Calculated properties

formula  symmetry  functional  energy relative to the composition-weighted average of Cd$_2$Hg$_3$STe$_4$ and Zn$_2$Hg$_3$STe$_4$ in their Cm forms [meV atom⁻¹]
ZnCdHg$_3$STe$_4$  Cm, monoclinic  BLYP  1.759